When W_Ta in ScTaRuFe (space group F4̄3m) (1 in 8) is calculated with PBEsol, the density of states within about 0.4 eV of the Fermi energy is 0.578 states/eV per atom. When Si_Sb in V₆GeSb (space group Pm3̄) (1 in 4) is calculated with LDA, the density of states within about 0.4 eV of the Fermi energy is 1.208 states/eV per atom. We ran rSCAN on Zr₂CoNi₃Ge₃ (space group Amm2) and found that its density of states within about 0.4 eV of the Fermi energy is 0.638 states/eV per atom. When Mn_Ti⁰ in TiMoMn₄ (space group F4̄3m) (24-atom cell) is calculated with HISS, the density of states within about 0.4 eV of the Fermi energy is 0.411 states/eV per atom, the degree of spin polarisation around EF is 12.44 %, the net spin magnetisation per cell is 45.34 Bohr magnetons and the maximum local spin moment is 3.901 Bohr magnetons.